* undercoordinated C atom substituting for Si in the topmost layer and bonded only to three C near the boundary between SiO₂ and the polar faces of 4H-SiC (model 4), 1.1 Å deep in 4H-SiC, interface 1, Si-face (0001) 4H-SiC/SiO₂: HSE06 hybrid DFT (remark: one site in one model; one charge is only metastable; this method failed its lab check) Fermi level above the 4H-SiC VBM at which charge states 0 and -1 have equal formation energy 3.35 eV